Computed values

BEEF-vdW run on monoclinic Ni4Pd3PtSi8 in Pm, #6, Al atom occupying a Ni lattice site (Al_{Ni}) (10-fold site), 1 of 8 replaced finished: density of states within about 0.4 eV of the Fermi level = 0.312 states/eV per atom